Simulation summary

At the r²SCAN+rVV10//rev-vdW-DF2 level, dissociation of adsorbed CH₃CH₂CH₂CH₂ into CH₃CH₂CH₂CH* and H* on Al-terminated Ni₂Al₃(101̄1) (remark: the same calculation in rev-vdW-DF2 missed its lab check) shows an activation energy from the adsorbed reactant of 1.47 eV.
At the transition-state theory with Eckart tunneling on ωB97M-V//ωB97X-D3(BJ) level, the homogeneous gas reaction in which NbCl₅ and GeH₄ swap ligands to yield NbHCl₄ and GeH₃Cl (remark: not checked against measurements) shows a log₁₀ of the second-order rate constant (cm³ molecule⁻¹ s⁻¹) in the infinite-pressure limit at 100 °C of -25.3, a log₁₀ of the second-order rate constant (cm³ molecule⁻¹ s⁻¹) in the infinite-pressure limit at 200 °C of -22.7, a log₁₀ of the second-order rate constant (cm³ molecule⁻¹ s⁻¹) in the infinite-pressure limit at 300 °C of -21.0 and a log₁₀ of the second-order rate constant (cm³ molecule⁻¹ s⁻¹) in the infinite-pressure limit at 400 °C of -19.7.
According to r²SCAN+rVV10, the etch step *InCl + HCl(g) → *InCl-Cl + H (on 1 As) (HCl splitting its H-Cl bond; once the site has reacted with 1 HCl) on pristine In₀.₅Ga₀.₅As(110) (1.46 nm² cell) (remark: not checked against measurements; the alloy is an ordered stand-in) has a reactant adsorption energy (negative if bound) of -0.66 eV.
At the r²SCAN + Landauer transport level, the fcc Cu Σ13 (510)[001] symmetric tilt GB with Ru at the boundary (substituting for Cu, 3.07 solute atoms per nm²) (remark: this method missed its lab check on pure metals' clean boundaries; what a magnetic solute adds depends strongly on the functional; the functionals differ on the solute's moment; may not be converged) shows a specific resistance, ↑ spin channel only of 0.434 fΩ m² and a spin-down resistance-area product of 0.983 fΩ m².
At the LAK on r²SCAN geometries level, an In atom (bonded to 5 O; 3.25 Å from the defect) at an O vacancy holding one H (charge -1; as H on metal; the missing O was bonded to 1 Ga and 3 Zn; nearest metals Zn at 1.6 Å, Zn at 1.8 Å, Ga at 1.9 Å, Zn at 2.0 Å and In at 3.4 Å) in amorphous InGaZnO4 (remark: such values missed their lab check, which had only other elements; a learned potential made the glass; metals trap two of the electrons, and in HSE06 such forms are almost never as stable as charge +1) shows a C_Q(¹¹⁵In) of -225 MHz.
According to r²SCAN, an O atom (bonded to 3 In; 3.67 Å from the defect) at interstitial H (charge -1; as H on metal; nearest metals Zn at 1.6 Å, In at 2.4 Å, Ga at 2.9 Å, In at 3.0 Å and In at 3.0 Å) in amorphous In-Ga-Zn-O (In:Ga:Zn = 4:1:1) (remark: such values missed their lab check; a learned potential made the glass; usually not the lowest form at this charge) has a ¹⁷O C_Q of 4.89 MHz and an asymmetry parameter η of the electric field gradient tensor of 0.53.
According to DD-r²SCAN, As on N's site next to interstitial N in wurtzite GaN (space group P63mc) (net spin 0 μB at charge +1 and 1 μB at charge 0, in a metastable form at charge +1) (remark: the pair isn't bound at some charges; such barriers missed their lab check, and real ones can be far lower) has a classical activation energy for electron capture at charge +1, from the CC diagram of 1.17 eV, a non-radiative electron-capture barrier by Marcus theory, starting from charge state +1 of 1.33 eV, a height of the crossing point above the initial-state minimum in the configuration coordinate diagram, hole capture at q = 0 of 0.85 eV and a Marcus barrier for hole capture in charge state 0 of 0.67 eV.
At the LAK on r²SCAN geometries level, an O atom (bonded to 4 In; 3.46 Å from the defect) (the higher in coupling of 2 such) at an O vacancy (charge 0; the missing O was bonded to 2 In and 1 Zn; nearest metals In at 1.5 Å, In at 1.9 Å, Zn at 2.1 Å, Zn at 3.6 Å and In at 3.6 Å) in a-In-Zn-O (cation ratio In:Zn = 2:1) (remark: such values missed their lab check; a learned potential made the glass; includes a lasting rearrangement of the glass) shows a ¹⁷O C_Q of -0.97 MHz.
At the HSE level, Sn on Hf's site next to interstitial Cu in monoclinic HfO2 (space group P21/c) (charge 0, spin 1/2, about C1 symmetry, nucleus: Hf with 7 O at 2.02 to 2.26 Å, 3.91 Å from the atom with the most spin) (remark: hardly checked against measurements for such a metal; this charge is never the stable one; the isotropic part lacks core polarization) shows a ¹⁷⁷Hf principal hyperfine coupling constant (smallest in magnitude) of 6.59 MHz, a ¹⁷⁷Hf principal hyperfine coupling constant (middle by magnitude) of 6.93 MHz and a ¹⁷⁷Hf A-tensor eigenvalue of largest magnitude of 9.38 MHz.
At the r²SCAN+rVV10 level, a C atom (in a molecule with no bond to the surface; bonded to 2 H, N and C; one of 4 alike) of intact adsorbed Zr(NEtMe)4 on β-Si₃N₄(0001) (6.0 NH₂/nm², 6.0 NH/nm²) (coverage 0.67 per nm²) shows a d(C–H) of 1.10 Å, a d(C–N) of 1.45 Å, a bond length d(C-C) of 1.52 Å and a perpendicular height above the outermost heavy atom of the adsorbate-free substrate of 3.4 Å.
According to harmonic transition-state theory on r²SCAN+rVV10//rev-vdW-DF2, dissociation of adsorbed CH₃C(CH₃)N into CH₃C(CH₂)N* and H* on Al-terminated NiAl(100) (remark: the same calculation in rev-vdW-DF2 missed its lab check on barriers) has a log10 of the forward rate coefficient in s⁻¹ at 200 °C of 2.8, a log10 of the forward rate coefficient in s⁻¹ at 300 °C of 4.3, a log10 of the forward rate coefficient in s⁻¹ at 400 °C of 5.4 and a log10 of the site-normalized backward rate constant in s⁻¹ at unit coverages, 300 °C of 0.2.
According to r²SCAN+rVV10, polar orthorhombic (Pca21) Hf0.25Zr0.75O2 with Ga on 6.25% of the cation sites and compensating vacancies on 1.56% of the O sites (stress-free, one quasi-random Zr23Hf7Ga2O63 cell) has an effective CN of O of 3.3 and a mean bond distance of O to its bonded neighbours of 2.124 Å.
According to PBEsol ΔSCF on r²SCAN+rVV10 geometries, a surface Zr atom (bonded to 6 O, and to O of the adsorbate; 1.2 Å below the adsorbate-free surface's top heavy atom) beside reacted SiMe3(OH) (split into C3H9OSi (on Zr) and H (on O)) on pristine monoclinic ZrO₂(1̄11) (coverage 0.75 per nm²) (remark: its lab check passed, but had no case like this; other products may be lower; less sure for a transition metal in a compound) has a Zr 3d5/2 binding energy shift relative to the substrate peak of -0.24 eV.
According to rev-vdW-DF2, the band of the bend of OH bonded to Si (mixed with the Si-O stretch of OH bonded to Si; motion of the slab's own bonds; one mode per cell) at the reacting site after the step O-H* + SiHCl3 → O-SiHCl2* + HCl on SiO₂ (amorphous, surface OH: 4.1 nm⁻²) (1.5 nm² cell) (remark: not checked against measurements; one small patch, and a learned potential made the glass; the product may have lower forms) has an IR intensity per cell with the field normal to the surface of 71 km/mol.
According to RPBE, a three-coordinate Ge site (all three neighbors Si) close to the interface in SiO₂-covered unstrained Si₀.₇₅Ge₀.₂₅(001) (0.5 Å into the Si0.75Ge0.25 from interface 2, total charge 0, reaction: Ge• + HF → Ge-F + H) (remark: one path at one site in one model; the released atom ends up bonded, not free; the products have a lower arrangement; not checked against measurements) has a ΔE_FS vs. DB⁰ + HF(g) of 0.37 eV.
At the DFT-LDA level, a bilayer of GaSe-type Ga2SeTe (Se-Ga-Ga-Te from the bottom) on ZrSe2 sliding from AbC AbbA to AbC BccB stacking (sites lettered from the bottom, anions in capitals, strained to a common lattice) (remark: not checked against measurements; rough, as the gap is nearly or fully closed) shows a change in the electrostatic potential discontinuity, top-side minus bottom-side vacuum of -32.2 mV, a switchable out-of-plane polarization P_2D (half the absolute change in dipole per area) of 0.142 pC/m, an interlayer sliding barrier for sliding away from AbC AbbA stacking of 37.94 meV per unit cell, an area-normalised sliding barrier out of AbC AbbA stacking of 3.052 meV/Å², a sliding barrier per unit cell out of AbC BccB stacking of 4.54 meV per unit cell and a peak interlayer shear stress (out of AbC AbbA stacking) of 585 MPa.